DFT results

crystal & space group & system & method & result \\
\hline
orthorhombic GePd$_{3}$Sr & Imma, #74 & - & r2SCAN & interband ε2 (3 eV) 12; interband ε2 (5 eV) 4.4 \\
orthorhombic NbTa$_{5}$ & Cmmm, #65 & - & r2SCAN & colour CIELAB (L*) 69; colour CIELAB (a*) 10; colour CIELAB (b*) -4; colour CIELAB (C*) 11 \\
hexagonal Al$_{2}$BaPd$_{3}$ & P6/mmm, #191 & - & r2SCAN & resistivity times mean free path along worst axis 56.7 ×10⁻¹⁶ Ω m² \\
monoclinic MoO$_{6}$SnSr$_{2}$ & P2$_{1}$/c, #14 & 119Sn Mössbauer spectrum & r2SCAN & isomer shift against CaSnO3 or SnO2 (Sn) 0.10 mm/s; quadrupole splitting (Sn) 0.39 mm/s; field gradient Vzz (Sn) -4.71 ×10²¹ V/m²; field gradient's asymmetry (Sn) 0.14 \\
trigonal Bi$_{4}$GeSe$_{7}$ & P-3m1, #164 & - & r2SCAN+rVV10 & elastic constant (C11) 89.6 GPa; elastic constant (C12) 24.4 GPa; elastic constant (C13) 20.7 GPa; elastic constant (C33) 40.0 GPa; elastic constant (C44) 20.7 GPa; elastic constant (C14) 10.0 GPa \\
tetragonal AlHfZn$_{2}$ & P4/mmm, #123 & - & r2SCAN & volume 16.1 Å³/atom \\
orthorhombic Ac$_{2}$InO$_{7}$Sb & Imma, #74 & - & HSE06 & theoretical band gap 3.41 eV \\
monoclinic CdH$_{3}$I$_{3}$S & Pm, #6 & - & r2SCAN shifted to the HSE06 gap + spin-orbit coupling & onset of direct absorption at 1 per μm 2.96 eV; theoretical onset above band gap 0.13 eV; onset of direct absorption at 10 per μm 4.21 eV; direct absorption at 589 nm 0.00 per μm; efficiency of an ideal solar cell 0.5 μm thick by direct absorption 5.1 % \\
K3Tl2Br5 & C2/m & - & r2SCAN+rVV10 & mean Bader basin volume (K) 21.9 Å³; mean Bader basin volume (Tl) 33.9 Å³; mean Bader basin volume (Br) 43.2 Å³ \\
orthorhombic GaSb$_{3}$SnZn & Imm2, #44 & - & r2SCAN+rVV10 & states at the Fermi level per eV per atom of its element (Zn 3d) 0.00; states at the Fermi level per eV per atom of its element (Ga 4s) 0.00; states at the Fermi level per eV per atom of its element (Ga 4p) 0.001; states at the Fermi level per eV per atom of its element (Sn 5s) 0.001; states at the Fermi level per eV per atom of its element (Sn 5p) 0.001; states at the Fermi level per eV per atom of its element (Sb 5s) 0.00 \\
orthorhombic Br$_{2}$CrO$_{2}$Sc & Pmm2, #25 & - & r2SCAN+U+rVV10 & magnetic moment 0.50 μB/atom \\
tetragonal AgCrPt$_{6}$ & P4/mmm, #123 & - & r2SCAN & states at the Fermi level per eV per atom of its element (Cr 3d) 1.13; states at the Fermi level per eV per atom of its element (Pt 5d) 0.99; states at the Fermi level per eV per atom of its element (Ag 4d) 0.12 \\
monoclinic AgAl$_{6}$Zn$_{2}$ & C2/c, #15 & - & r2SCAN & interband ε2 (0.5 eV) 277; interband ε2 (0.75 eV) 158; interband ε2 (1 eV) 106; interband ε2 (1.25 eV) 75; interband ε2 (1.5 eV) 50; interband ε2 (2 eV) 23 \\
trigonal BaNpO$_{6}$Tc & P312, #149 & - & r2SCAN shifted to the HSE06 gap & theoretical onset above band gap 0.03 eV; onset of direct absorption at 10 per μm 2.56 eV; direct absorption at 589 nm 0.00 per μm; efficiency of an ideal solar cell 0.5 μm thick by direct absorption 13.7 % \\
monoclinic F$_{7}$NbSr & P2$_{1}$/m, #11 & - & r2SCAN shifted to the HSE06 gap & refractive index at 589 nm (along b) 1.60; refractive index at 589 nm (at 4° from a) 1.60; refractive index at 589 nm (nearly perpendicular to the ab plane) 1.62 \\
cubic NaO$_{3}$Ta & - & - & r2SCAN & bulk modulus 213 GPa \\
triclinic C$_{6}$H$_{8}$Br$_{2}$HgN$_{2}$ & P-1, #2 & - & r2SCAN+rVV10 & energy above hull 235 meV/atom; cohesive energy 4.26 eV/atom; density 3.34 g/cm³; formation energy with spin-orbit coupling -0.143 eV/atom \\
monoclinic Ac$_{2}$IrKO$_{8}$ & P2/m, #10 & - & HSE06 & theoretical least direct gap 0.50 eV \\
CsRbLi4Sb2 & Pmm2 & - & r2SCAN+rVV10 & formation energy -0.69 eV/atom \\
tetragonal CoCr$_{3}$Ir$_{12}$ & P4/mmm, #123 & - & r2SCAN & site moments (Co) -1.92 μB \\
orthorhombic Br$_{5}$CaCs$_{2}$Cu & Cmc2$_{1}$, #36 & - & HSE06 & theoretical band gap 3.82 eV \\
orthorhombic TaTe$_{4}$W & Pmn2$_{1}$, #31 & - & HSE06 & theoretical band gap 0.00 eV \\
tetragonal Ge$_{2}$NbNi$_{9}$ & P4/mmm, #123 & - & r2SCAN & elastic constant (C11) 322 GPa; elastic constant (C12) 161 GPa; elastic constant (C13) 172 GPa; elastic constant (C33) 303 GPa; elastic constant (C44) 119 GPa; elastic constant (C66) 111 GPa \\
tetragonal MgNi$_{3}$Zn$_{4}$ & P4/mmm, #123 & - & r2SCAN & states at the Fermi level per eV per atom of its element (Ni 3d) 0.56; states at the Fermi level per eV per atom of its element (Zn 3d) 0.009 \\
monoclinic NaNpO$_{7}$P$_{2}$ & C2, #5 & - & r2SCAN shifted to the HSE06 gap & refractive index at 589 nm (at 4° from a) 1.65; refractive index at 589 nm (nearly perpendicular to the ab plane) 1.66; refractive index at 589 nm (along b) 1.70 \\
tetragonal Al$_{8}$Fe$_{4}$Th & I4/mmm, #139 & - & r2SCAN & mean Bader basin volume (Th) 22.0 Å³; mean Bader basin volume (Fe) 18.6 Å³; mean Bader basin volume (Al) 12.4 Å³ \\
triclinic Br$_{8}$CsFe$_{2}$K & P-1, #2 & - & r2SCAN+U+rVV10 & magnetic moment 0.00 μB/atom \\
KAlP & C2/m & - & r2SCAN shifted to the HSE06 gap & refractive index at 589 nm (perpendicular to the ab plane) 2.79; refractive index at 589 nm (along b) 3.00; refractive index at 589 nm (along a) 3.38 \\
orthorhombic Ba$_{2}$Ge$_{3}$Pt & Fmmm, #69 & - & r2SCAN & states at Fermi level with spin-orbit coupling 0.49 per eV per atom \\
hexagonal IrTe$_{2}$Y$_{6}$ & P-62m, #189 & - & r2SCAN+rVV10 & magnetisation 0.034 T; spin polarisation at Fermi level 12 % \\
Ba3CuGa2 & C2/c & - & r2SCAN & field gradient Vzz (Cu) -5.34 ×10²¹ V/m²; field gradient's asymmetry (Cu) 0.06; quadrupole coupling size (Cu) 28.4 MHz; highest NQR line (Cu) 14.2 MHz; field gradient Vzz (Ga) -6.85 ×10²¹ V/m²; field gradient's asymmetry (Ga) 0.48 \\
rhombohedral HfMgZr$_{2}$ & R3m, #160 & - & r2SCAN & permittivity at 633 nm (ε1) -7.1; permittivity at 633 nm (ε2) 21 \\